{"compound": "Sc2SbSe", "space_group": "Pnma, No. 62", "method": "r²SCAN", "orbital-resolved DOS at EF for Sc 3d (eV⁻¹ per Sc atom)": 0.76, "orbital-resolved DOS at EF for Sb 5s (eV⁻¹ per Sb atom)": 0.002, "orbital-resolved DOS at EF for Sb 5p (eV⁻¹ per Sb atom)": 0.054, "orbital-resolved DOS at EF for Se 4p (eV⁻¹ per Se atom)": 0.039}
{"compound": "Ti3Ir2Pt", "space_group": "P4/mmm, No. 123", "method": "r²SCAN", "G [GPa]": 93.4, "modulus of elasticity in tension [GPa]": 246, "Poisson's ratio": 0.32, "density [g/cm³]": 13.3, "bulk modulus B [GPa]": 226, "universal anisotropic index": 0.31}
{"compound": "cesium hexafluorophosphate", "space_group": "R-3, No. 148", "method": "r²SCAN", "E_f [eV atom⁻¹]": -3.04, "experiment": "CsPF6 (Fm-3m): formation enthalpy -2379 kJ/mol (298 K)"}
{"compound": "Ni3CoF8", "space_group": "C222, No. 21", "method": "r2SCAN+U", "E_f [eV atom⁻¹]": -2.22}